Computed values

Calculations on orthorhombic ordered PbSbO₂Br₀.₅Cl₀.₅ (Amm2, No. 38) (-0.8% [001] uniaxial strain) with r²SCAN yield a longest Cl bond length in the first coordination shell of 3.744 Å and an average Poisson strain of 0.155 %. With HSE06+D3, we obtain for InAlCl6 (C2) (-0.5% biaxial strain in the (001) plane) a longest Cl bond length in the first coordination shell of 2.520 Å and a (001) out-of-plane strain of 0.208 %. With r²SCAN, we obtain for orthorhombic Tl₂PdCl₃Br (Amm2, No. 38) (+1.6% [001] uniaxial strain) a longest Cl bond length in the first coordination shell of 2.333 Å and an average Poisson strain of -0.451 %. Calculations on Fr6H2BrCl3 (Cm) (-1.5% biaxial strain in the (100) plane) with r²SCAN yield a longest Cl bond length in the first coordination shell of 3.585 Å and a (100) out-of-plane strain of 1.646 %. Calculations on triclinic CsVOBrCl₃ (P1, No. 1) (biaxially strained by +1% in the (100) plane) with r²SCAN yield a longest Cl bond length in the first coordination shell of 2.293 Å and a (100) out-of-plane strain of -1.012 %. With rVV10, we obtain for monoclinic PtCl₃I (C2/m, No. 12) (biaxially strained by -2.4% in the (001) plane) a longest Cl bond length in the first coordination shell of 2.460 Å and a (001) out-of-plane strain of 2.701 %. With HSE06, we obtain for monoclinic Rb₄HCl₂Br (P2/m, No. 10) (+0.5% [100] uniaxial strain) a longest Cl bond length in the first coordination shell of 3.407 Å and an average Poisson strain of -0.145 %. With HSE06+D3, we obtain for monoclinic chlorine monofluoride (P2₁/c, No. 14) (pressurized to 3 GPa) a longest Cl bond length in the first coordination shell of 1.626 Å and a change in cell volume of -20.81 %. Calculations on monoclinic Tl₂ZrCl₄IBr (Cm, No. 8) (biaxially strained by +4.5% in the (001) plane) with r²SCAN yield a longest Cl bond length in the first coordination shell of 2.472 Å and a (001) out-of-plane strain of -4.116 %. With r²SCAN, we obtain for triclinic CsTlCu₂Br₃Cl (P1, No. 1) (biaxially strained by -1.2% in the (001) plane) a longest Cl bond length in the first coordination shell of 2.125 Å. Calculations on monoclinic ordered CdI₁.₅Cl₁.₅ (C2, No. 5) (biaxially strained by +2% in the (001) plane) with GGA-PBEsol yield a longest Cl bond length in the first coordination shell of 2.559 Å and a (001) out-of-plane strain of -1.348 %. With r2SCAN+D3(BJ), we obtain for monoclinic chlorine (P2₁/c, No. 14) (pressurized to 1.5 GPa) a longest Cl bond length in the first coordination shell of 2.017 Å and a change in cell volume of -11.03 %.